{"compound": "potassium hexabromostannate", "space_group": "R-3, rhombohedral", "method": "r2SCAN+rVV10", "atomic volume [Å³ per atom]": 32.0}
{"compound": "BiRbO2", "space_group": "R-3m, rhombohedral", "method": "r²SCAN", "atomic volume [Å³ per atom]": 18.6}